* pristine (-111) facet of m-HfO2, Cl atom (bonded to Si, and to Hf of the surface; Cl-Si 2.37 Å, Cl-surface Hf 2.70 Å; one of 2 alike) of intact adsorbed Si2Cl6, θ = 0.76 nm⁻²: PBEsol ΔSCF on r²SCAN+rVV10 geometries (remark: not checked against measurements; at best metastable, as a reacted form is lower) chemical shift ΔEb of the chlorine 2p3/2 binding energy relative to chlorine bonded to silicon in Si2Cl6 vapour -2.69 eV